[rev-vdW-DF2] amorphous SiO₂ slab bearing 4.1 OH per square nanometer of surface, band of the symmetric Si-O stretch of O bonded to two Si (mixed with the Si-C stretch of CH2 bonded to C and Si; the lower in wavenumber of 2 such; one mode per cell) at the reacting site after the step O-H* + O-Si(nPr)Cl2* → (O)2Si(nPr)Cl* + HCl (earlier: Si(nPr)Cl3 binds at O-H and loses Cl as HCl), simulation cell of 1.5 nm² (remark: one small patch, and a learned potential made the glass; the product may have lower forms): mean length of the bonds involved in the stretch = 1.661 Å